Computed values

formula	space group	method	result
BaPd3Ge2	P6/mmm	GGA-PBEsol	atomic volume 19.2 Å³/atom
GeV(BO3)2	R-3	r2SCAN+U	rigidity modulus 108 GPa; elastic modulus 270 GPa
Rb3Y2ScSe2S4	P-3m1	HSE06	theoretical direct gap Eg^dir 3.18 eV
GaRh3O6	R3	r²SCAN	rigidity modulus 104 GPa; elastic modulus 273 GPa